Computed values

Crystal & System & Theory & Remark & Result \\
\hline
the aqueous oxidation of the Si-C bond of Si(OH)2F-CH3 (a cluster model of a low-k organosilicate) by peracetic acid & 3 further explicit waters, etchant at 1 mol/L, multistep oxidation & PBE0-D3(BJ)/SMD//B3LYP-D4 & this method missed its lab check; in ωB97M-V/SMD it lies below a neighboring minimum, so is no barrier from that side & ΔG_TS1 referenced to the separate reactants (Si–O bond making and H transfer, T = 25 °C) 62.1 kJ mol⁻¹ \\
the aqueous cleavage of the Si-N bond of Si(OH)3-N(CH3)SiH3 (a cluster model of SiCN) by water & 3 further explicit waters, in pure water, associative path & PBE0-D3(BJ)/SMD//B3LYP-D4 & this method missed its lab check; in ωB97M-V/SMD it lies below a neighboring minimum, so is no barrier from that side & first transition-state free energy referenced to the reactants at infinite separation (silicon–oxygen bond formation, 25 °C) 75.5 kJ mol⁻¹ \\
aqueous cleavage of the Si-H bond of Si(OSiH3)(SiH3)2-H (a cluster model of silicon's native oxide) by F⁻ with NH4⁺ & associative reaction path, 1 M etchant as a preformed complex, 3 added explicit waters & PBE0-D3(BJ)/SMD//B3LYP-D4 & this method missed its lab check; no saddle was found, so a constrained structure stands in for it & first transition-state free energy referenced to the reactants at infinite separation (silicon–fluorine bond formation, 25 °C) 57.8 kJ mol⁻¹ \\
aqueous cleavage of the Si-As bond of SiF3-AsH2 (a cluster model of arsenic-doped silicon) by water & pure water, 3 explicit water molecules added, via the associative pathway & ωB97M-V/C-PCM//B3LYP-D4 & this method missed its lab check; in ωB97M-V/SMD it lies below a neighboring minimum, so is no barrier from that side & first transition-state free energy referenced to the reactants at infinite separation (silicon–oxygen bond formation, 25 °C) 29.5 kJ mol⁻¹; ΔG‡(TS2, H transfer) measured from the separated reactants at 25 °C 20.6 kJ mol⁻¹ \\
aqueous-phase H2O2/HCl oxidation of the Si–Si bond in a SiH(SiH3)F-SiH3 cluster representing silicon & multi-step oxidation pathway, 3 extra explicit waters, 1 mol L⁻¹ pre-associated etchant & LC-ωPBE-D3(BJ)/SMD//B3LYP-D4 & this method missed its lab check; in ωB97M-V/SMD it lies below a neighboring minimum, so is no barrier from that side & ΔG_TS1 referenced to the separate reactants (Si–O bond making and H transfer, T = 25 °C) 55.5 kJ mol⁻¹ \\
oxalic acid etching of the Zn-O bond of the Zn(OH)(H2O)2-OSn(OH)3 cluster (model of an In, Ga, Zn or Sn oxide, e.g. IGZO or ITO) in water & with 3 extra explicit water molecules and 1 M etchant, route where the new group first attaches to the metal & LC-ωPBE-D3(BJ)/SMD//B3LYP-D4 & this method missed its lab check; includes the metal's uptake of water; the metal may hold too few waters; forms with a further bridge, which can be much lower, were left out & first transition-state free energy referenced to the reactants at infinite separation (zinc–oxygen bond formation, 25 °C) -129.2 kJ mol⁻¹; Gibbs free energy of TS2 (Zn–O bond formation) relative to the separated reactants at 25 °C -137.3 kJ mol⁻¹; Gibbs energy of the 2nd intermediate with respect to the infinitely separated reactants at 25 °C (bond retained, new group other than water coordinated to the metal) -146.6 kJ mol⁻¹; ΔG‡ for Zn-O bond cleavage via TS3 measured from the separated reactants at 25 °C -133.4 kJ mol⁻¹ \\
aqueous cleavage of the Ge-Ge bond of GeH2-Ge on an edge of a ten-atom cage cut from germanium and capped with H, as on a (100) face (a cluster model of germanium) by water & direct reaction in pure water with 3 more waters included explicitly, no intermediate adduct & ωB97M-V/SMD//B3LYP-D4 & this method missed its lab check; no saddle was found, so a constrained structure stands in for it & free-energy barrier from the infinitely separated reactants to the first TS at 25 °C (Ge–O bond formation, Ge–Ge bond rupture and H transfer) 164.6 kJ mol⁻¹ \\
Ge-Ge bond oxidation of GeH(OH)2-GeH3 (germanium cluster model) by H2O2 with NH3 in aqueous solution & multi-step oxidation pathway, 3 extra explicit waters, 1 mol L⁻¹ pre-associated etchant & LC-ωPBE-D3(BJ)/SMD//B3LYP-D4 & this method missed its lab check; in ωB97M-V/SMD it lies below a neighboring minimum, so is no barrier from that side & ΔG_TS1 referenced to the separate reactants (Ge–O bond making and H transfer, T = 25 °C) 38.4 kJ mol⁻¹ \\
wet chemical oxidation of the In-As bond in InAs (cluster model In(OH)2(H2O)-AsH2) by aqueous Br2 & 3 additional explicit water molecules, 1 M etchant, stepwise oxidation & ωB97M-V/C-PCM//B3LYP-D4 & this method missed its lab check; no saddle was found, so a constrained structure stands in for it; includes the metal's uptake of water; the metal may hold too few waters & ΔG_TS1 vs. separate reactants (As-Br forms, Br-Br breaks, 25 °C) -11.2 kJ mol⁻¹ \\
oxidative attack of HO2⁻ on the Si–Si bond of the Si(SiH3)F2–SiH3 cluster model of Si in water & 2 additional explicit water molecules, 1 M etchant, stepwise oxidation & DLPNO-CCSD(T)/CBS//B3LYP-D4 plus ωB97M-V/SMD solvation & this method missed its lab check; in ωB97M-V/SMD it lies below a neighboring minimum, so is no barrier from that side & first transition-state free energy referenced to the reactants at infinite separation (silicon–oxygen bond formation, 25 °C) 26.3 kJ mol⁻¹ \\
aqueous SiF3-OSi(OH)3 + H3PO4 reaction (Si–O cleavage, SiO2 cluster model) & microsolvated with 1 extra H2O, 1 mol·L⁻¹ etchant, associative (via adduct) & LC-ωPBE-D3(BJ)/SMD//B3LYP-D4 & this method missed its lab check; no saddle was found, so a constrained structure stands in for it & first transition-state free energy referenced to the reactants at infinite separation (silicon–oxygen bond formation, 25 °C) 18.0 kJ mol⁻¹ \\
aqueous cleavage of the Ge-Ge bond of Ge(OGeH3)(GeH3)2-GeH3 (a cluster model of germanium under its native oxide) by water & pure water, 3 explicit water molecules added, via the associative pathway & ωB97M-V/C-PCM//B3LYP-D4 & this method missed its lab check; in ωB97M-V/SMD it lies below a neighboring minimum, so is no barrier from that side & ΔG_TS1 referenced to the separate reactants (Ge–O bond making and H transfer, T = 25 °C) 133.1 kJ mol⁻¹; relative Gibbs energy of the third transition state (hydrogen transfer, 25 °C, separated reactants = 0) 133.4 kJ mol⁻¹ \\
H2O2/HF-mediated oxidation of the Si-Si bond of SiH(OSiH3)(SiH3)-SiH3 (cluster model for native silicon oxide) in water & multi-step oxidation pathway, 3 extra explicit waters, 1 mol L⁻¹ pre-associated etchant & ωB97M-V/SMD//B3LYP-D4 & this method missed its lab check; in ωB97M-V/SMD it lies below a neighboring minimum, so is no barrier from that side & ΔG(separated reactants → TS1) for Si-O formation with 2 H transfers at 25 °C 72.4 kJ mol⁻¹ \\
aqueous cleavage of the Si-O bond of Si(OSiH3)2(CH3)-OSiH3 (a cluster model of a low-k organosilicate) by water (helped by acetic acid) & with 3 extra explicit water molecules and 1 M etchant, via an associative route & LC-ωPBE-D3(BJ)/SMD//B3LYP-D4 & this method missed its lab check; in ωB97M-V/SMD it lies below a neighboring minimum, so is no barrier from that side & first transition-state free energy referenced to the reactants at infinite separation (silicon–oxygen bond formation, 25 °C) 76.1 kJ mol⁻¹ \\
Ge-Ge bond oxidation of GeH(GeH3)(OH)-GeH3 (germanium cluster model) by H2O2 with HCl in aqueous solution & multi-step oxidation pathway, 3 extra explicit waters, 1 mol L⁻¹ pre-associated etchant & r2SCAN-D4/SMD//B3LYP-D4 & this method missed its lab check; no saddle was found, so a constrained structure stands in for it & first transition-state free energy referenced to the reactants at infinite separation (germanium–oxygen bond formation, 25 °C) 24.5 kJ mol⁻¹ \\
Ge wet-etch step modeled by Ge-Ge cleavage of the GeH2(GeH3)-GeH3 cluster with F⁻(aq) & 1 explicit waters beyond the reactants, c(etchant) = 1 mol/L, direct, no adduct & ωB97M-V/SMD//B3LYP-D4 & this method missed its lab check; no saddle was found, so a constrained structure stands in for it; in ωB97M-V/SMD it lies below a neighboring minimum, so is no barrier from that side; with so few waters the separated reactants lie too high, so the etchant seems too reactive & free energy of TS1 (forming Ge-F, breaking Ge-Ge) relative to isolated reactants at 25 °C 93.4 kJ mol⁻¹ \\
the aqueous cleavage of the In-O bond of In(OH)2(H2O)-OIn(OH)2(H2O) (a cluster model of In2O3) by H2O2 (keeping its O-O bond) & 3 further explicit waters, etchant at 1 mol/L, a path on which the metal first binds the new group & PBE0-D3(BJ)/SMD//B3LYP-D4 & this method missed its lab check; includes the metal's uptake of water; the metal may hold too few waters; forms with a further bridge, which can be much lower, were left out & ΔG_TS1 referenced to the separate reactants (In–O bond making and H transfer, T = 25 °C) -5.1 kJ mol⁻¹; ΔG(INT) relative to isolated reactants (bond unbroken, new metal-bound group other than H₂O, T = 25 °C) -41.5 kJ mol⁻¹; Gibbs free energy change ΔG on going from the separated reactants to the second TS (In–O scission) at 25 °C -6.1 kJ mol⁻¹; ΔG of the product complex vs. separated reactants (25 °C) -12.6 kJ mol⁻¹ \\
Zn–O bond scission in Zn(OH)(H2O)2–OZn(OH)(H2O)2 by the H2PO4⁻ ion in water (cluster model of In-, Ga-, Zn- or Sn-based oxides like IGZO or ITO) & with 3 extra explicit water molecules and 1 M etchant, route where the new group first attaches to the metal & ωB97M-V/SMD//B3LYP-D4 & this method missed its lab check; includes the metal's uptake of water; the metal may hold too few waters; forms with a further bridge, which can be much lower, were left out & first transition-state free energy referenced to the reactants at infinite separation (zinc–oxygen bond formation, 25 °C) -20.8 kJ mol⁻¹; Gibbs energy of the 2nd intermediate with respect to the infinitely separated reactants at 25 °C (bond retained, new group other than water coordinated to the metal) -28.4 kJ mol⁻¹; ΔG‡ for Zn-O bond cleavage via TS3 measured from the separated reactants at 25 °C -21.4 kJ mol⁻¹; ΔG of the product complex vs. separated reactants (25 °C) -36.7 kJ mol⁻¹ \\
the aqueous oxidation of the Si-Si bond of SiH2F-SiH3 (a cluster model of silicon) by ClO⁻ & 3 further explicit waters, etchant at 1 mol/L, multistep oxidation & ωB97M-V/SMD//B3LYP-D4 & this method missed its lab check; no saddle was found, so a constrained structure stands in for it & first transition-state free energy referenced to the reactants at infinite separation (silicon–oxygen bond formation, 25 °C) 40.7 kJ mol⁻¹ \\
aqueous-phase scission of the germanium–silicon bond in Ge(OH)F2-SiH3 (a molecular model for SiGe) by the HF2⁻ ion & with 3 extra explicit water molecules and 1 M etchant, via an associative route & ωB97M-V/SMD//B3LYP-D4 & this method missed its lab check; no saddle was found, so a constrained structure stands in for it & first transition-state free energy referenced to the reactants at infinite separation (germanium–fluorine bond formation, 25 °C) 27.0 kJ mol⁻¹ \\
the aqueous cleavage of the Si-C bond of SiF3-CF3 (a cluster model of a low-k film, as made or after a plasma) by F⁻ & 3 further explicit waters, etchant at 1 mol/L, associative path & r2SCAN-D4/SMD//B3LYP-D4 & this method missed its lab check; no saddle was found, so a constrained structure stands in for it & first transition-state free energy referenced to the reactants at infinite separation (silicon–fluorine bond formation, 25 °C) 28.0 kJ mol⁻¹ \\
wet-etch reaction in which aqueous OH⁻ breaks the Ge-Ge bond of germanium modeled as a GeH2(GeH3)-GeH3 cluster & 6 extra explicit H2O, [etchant] = 1 M, direct route, no adduct & LC-ωPBE-D3(BJ)/SMD//B3LYP-D4 & this method missed its lab check; no saddle was found, so a constrained structure stands in for it & free energy of TS1 (forming Ge-O, breaking Ge-Ge) relative to isolated reactants at 25 °C 109.0 kJ mol⁻¹ \\
the aqueous cleavage of the Si-C bond of SiF3-CH2OH (a cluster model of a low-k film, as made or after a plasma) by HF2⁻ & 3 further explicit waters, etchant at 1 mol/L, associative path & ωB97M-V/C-PCM//B3LYP-D4 & this method missed its lab check; no saddle was found, so a constrained structure stands in for it; in ωB97M-V/SMD it lies below a neighboring minimum, so is no barrier from that side & first transition-state free energy referenced to the reactants at infinite separation (silicon–fluorine bond formation, 25 °C) 26.6 kJ mol⁻¹ \\
wet chemical oxidation of the Al-P bond in AlP (cluster model AlCl2(H2O)-PH2) by aqueous Br2 & 3 additional explicit water molecules, 1 M etchant, stepwise oxidation & ωB97M-V/C-PCM//B3LYP-D4 & this method missed its lab check; no saddle was found, so a constrained structure stands in for it; includes the metal's uptake of water; the metal may hold too few waters & ΔG_TS1 vs. separate reactants (P-Br forms, Br-Br breaks, 25 °C) -8.5 kJ mol⁻¹ \\
the aqueous cleavage of the Ge-Si bond of GeH(OH)2-SiH3 (a cluster model of SiGe) by water (helped by NH3) & 3 further explicit waters, etchant at 1 mol/L, associative path & r2SCAN-D4/SMD//B3LYP-D4 & this method missed its lab check; in ωB97M-V/SMD it lies below a neighboring minimum, so is no barrier from that side & ΔG_TS1 referenced to the separate reactants (Ge–O bond making and H transfer, T = 25 °C) 35.4 kJ mol⁻¹ \\
oxidative attack of HO2⁻ on the Si–Si bond of the SiH2(SiH3)–SiH3 cluster model of Si in water & no extra waters treated explicitly, 1 molar etchant, oxidation in multiple steps & ωB97M-V/C-PCM//B3LYP-D4 & this method missed its lab check; no saddle was found, so a constrained structure stands in for it; with so few waters the separated reactants lie too high, so the etchant seems too reactive & first transition-state free energy referenced to the reactants at infinite separation (silicon–oxygen bond formation, 25 °C) 24.2 kJ mol⁻¹ \\
wet chemical oxidation of the Cd-Se bond in CdSe (cluster model Cd(OH)(H2O)2-SeH) by aqueous Br2 & 3 additional explicit water molecules, 1 M etchant, stepwise oxidation & ωB97M-V/SMD//B3LYP-D4 & this method missed its lab check; no saddle was found, so a constrained structure stands in for it; includes the metal's uptake of water; the metal may hold too few waters & first transition-state free energy referenced to the reactants at infinite separation (selenium–bromine bond formation, 25 °C) 11.3 kJ mol⁻¹; Gibbs energy ΔG of transition state 3 (selenium–bromine bond formation) at 25 °C with respect to the reactants at infinite separation -81.2 kJ mol⁻¹ \\
Si–P rupture in SiF3–PH2 by HF2⁻ in aqueous medium (cluster model, Si:P) & with 3 extra explicit water molecules and 1 M etchant, via an associative route & r2SCAN-D4/SMD//B3LYP-D4 & this method missed its lab check; no saddle was found, so a constrained structure stands in for it; in ωB97M-V/SMD it lies below a neighboring minimum, so is no barrier from that side & first transition-state free energy referenced to the reactants at infinite separation (silicon–fluorine bond formation, 25 °C) 27.1 kJ mol⁻¹ \\
the aqueous cleavage of the Si-H bond of Si(SiH3)2F-H (a cluster model of silicon) by OH⁻ with N(CH3)4⁺ & 3 further explicit waters, etchant at 1 mol/L, its parts already together, associative path & LC-ωPBE-D3(BJ)/SMD//B3LYP-D4 & this method missed its lab check; no saddle was found, so a constrained structure stands in for it & ΔG_TS1 referenced to the separate reactants (Si–O bond making and H transfer, T = 25 °C) 22.8 kJ mol⁻¹ \\
wet chemical oxidation of the Al-As bond in AlAs (cluster model AlCl2(H2O)-AsH2) by aqueous Br2 & 3 additional explicit water molecules, 1 M etchant, stepwise oxidation & ωB97M-V/SMD//B3LYP-D4 & this method missed its lab check; no saddle was found, so a constrained structure stands in for it; includes the metal's uptake of water; the metal may hold too few waters & ΔG_TS1 vs. separate reactants (As-Br forms, Br-Br breaks, 25 °C) 7.9 kJ mol⁻¹ \\
the aqueous cleavage of the Si-Ge bond of Si(OH)F2-GeH3 (a cluster model of SiGe) by HF2⁻ & 3 further explicit waters, etchant at 1 mol/L, associative path & ωB97M-V/C-PCM//B3LYP-D4 & this method missed its lab check & first transition-state free energy referenced to the reactants at infinite separation (silicon–fluorine bond formation, 25 °C) 14.7 kJ mol⁻¹; ΔG of the first intermediate (adduct) vs. separated reactants at 25 °C -4.1 kJ mol⁻¹; free energy of the second transition state (Si-F bond formation with 4 hydrogen transfers) with respect to the isolated reactants at 25 °C 34.1 kJ mol⁻¹; Gibbs energy ΔG of the 2nd intermediate (addition complex) relative to the infinitely separated reactants at 25 °C -17.9 kJ mol⁻¹; ΔG‡ for Si-Ge bond cleavage via TS3 measured from the separated reactants at 25 °C 28.7 kJ mol⁻¹; free-energy change for forming the third intermediate (cleaved bond, new group at the reaction centre) from the separated reactants at 25 °C 7.4 kJ mol⁻¹ \\